Computed values

Within r2SCAN, orthorhombic perovskite HfBaS3 is found to have a density of 5.55 g/cm³, an energy above competing phases of -23 meV/atom and a cohesive energy of 5.59 eV/atom.
Within r²SCAN+rVV10, Tl3BO3 in P6_3/m, no. 176 is found to have a density of 8.26 g/cm³, an energy above competing phases of -38 meV/atom and a cohesive energy of 4.59 eV/atom.
Within r²SCAN+U, Tc2MoBa3O9 in P4/mmm, no. 123 is found to have a density of 7.06 g/cm³, an energy above competing phases of 12 meV/atom and a states at Fermi level of 0.15 per eV per atom.
Within r2SCAN, tolbachite (CuCl2) is found to have a density of 3.25 g/cm³ and a cohesive energy of 2.92 eV/atom. Measurements on it find a density of 3.386 g/cm³ and a cohesive energy of 2.85 eV per atom (heats of formation).
Nb2V2O7F5 in P1 was studied in r²SCAN+rVV10, where its density equals 3.02 g/cm³, its energy above competing phases equals 63 meV/atom and its cohesive energy equals 5.91 eV/atom.
LiNpBi in P4/nmm was studied in r2SCAN, where its density equals 9.54 g/cm³, its energy above competing phases equals -2 meV/atom, its cohesive energy equals 3.38 eV/atom and its states at Fermi level equals 0.37 per eV per atom.
CdLi4O3 in R-3m, no. 166 was studied in r2SCAN, where its density equals 4.20 g/cm³, its energy above competing phases equals 1 meV/atom and its cohesive energy equals 3.79 eV/atom.
Within PBE, Ni3Si2P2 in C2/m is found to have a density of 5.38 g/cm³, an energy above competing phases of 76 meV/atom, a cohesive energy of 4.72 eV/atom and a states at Fermi level of 0.36 per eV per atom.
Within r²SCAN+rVV10, Ruddlesden–Popper NiK2F4 is found to have a density of 3.45 g/cm³, an energy above competing phases of -5 meV/atom and a cohesive energy of 4.24 eV/atom.
PtCo in Pnma, no. 62 was studied in PBE, where its density equals 15.58 g/cm³, its energy above competing phases equals 20 meV/atom, its cohesive energy equals 5.34 eV/atom and its states at Fermi level equals 1.02 per eV per atom. Experiment gives PtCo (P4/mmm) a density of 15.5 g/cm³ (permanent magnet grade).
SnRh3B in Pm-3m, no. 221 was studied in PBE, where its density equals 10.24 g/cm³, its cohesive energy equals 5.70 eV/atom and its states at Fermi level equals 0.32 per eV per atom.
Within r²SCAN+rVV10, RbOH in Amm2 is found to have a density of 3.62 g/cm³, an energy above competing phases of 34 meV/atom and a cohesive energy of 3.43 eV/atom. Experiment gives RbOH (P21/m) a density of 3.2 g/cm³ (298 K).
LiMnVF6 in P312 was studied in PBE, where its density equals 3.62 g/cm³, its energy above competing phases equals 32 meV/atom and its cohesive energy equals 4.67 eV/atom. In experiments on LiMnVF6 (trigonal, LiMnGaF6 type, P321), the density is 3.705 g/cm³ (X-ray density).
Within r²SCAN+D4, CNCl3 in Pnma is found to have a density of 1.81 g/cm³ and an energy above competing phases of 263 meV/atom.
GaTlSe2 in R-3m, no. 166 (ISPIN = 1) was studied in PBE, where its density equals 7.14 g/cm³, its cohesive energy equals 2.89 eV/atom and its states at Fermi level equals 0.08 per eV per atom. Experimentally, GaTlSe2 (C2/c) has a density of 6.34 g/cm³ (single crystal, 293 K).
Within optB88-vdW, Tl2BaTe2 in R-3m is found to have a density of 6.75 g/cm³.
Within r²SCAN+U, V3Pb2O9 in P1, no. 1 is found to have a density of 6.19 g/cm³ and an energy above competing phases of 0 meV/atom.
Within r²SCAN+rVV10, V2MoO6F4 in Fmm2 is found to have a density of 3.62 g/cm³, an energy above competing phases of 146 meV/atom, a cohesive energy of 5.25 eV/atom and a states at Fermi level of 0.23 per eV per atom.
CuLaAsH in P3m1, no. 156 was studied in PBE, where its density equals 6.92 g/cm³, its energy above competing phases equals -87 meV/atom and its cohesive energy equals 4.12 eV/atom.
Ba2MgMoO6 in Fm-3m was studied in r²SCAN+U, where its density equals 6.14 g/cm³ and its energy above competing phases equals -39 meV/atom.
Within r2SCAN, cubic antiperovskite Sr3SiO (ISPIN = 1) is found to have a density of 3.99 g/cm³ and a cohesive energy of 4.05 eV/atom.
CuLi4F7 in F-43m, no. 216 was studied in r2SCAN, where its density equals 2.71 g/cm³, its energy above competing phases equals 47 meV/atom and its cohesive energy equals 4.01 eV/atom.
Within r2SCAN, Mg2I2O9 in Cm, no. 8 is found to have a density of 4.62 g/cm³, an energy above competing phases of 168 meV/atom and a cohesive energy of 3.41 eV/atom.
ordered Cs0.75Li0.25F in C2/m, no. 12 was studied in r2SCAN, where its density equals 4.50 g/cm³, its energy above competing phases equals 12 meV/atom and its cohesive energy equals 3.82 eV/atom.